First-principles data

r2SCAN+rVV10 with HSE06 band edges gives tetragonal ZnGa2S4(100) covered by hexagonal Ti2AlC(0001) (remark: this method failed a lab check: a barrier's change between two metals on one substrate) an E_c − E_F at the interface of 1.84 eV and an E_F − E_v at the interface of 1.73 eV.
r2SCAN+rVV10 with HSE06 band edges gives a zinc-blende ZnTe(110)/tetragonal AgInSe2(110) stack (remark: not checked against measurements) a valence band step from the substrate to the film of 0.37 eV and a conduction band step from the substrate to the film of 1.53 eV.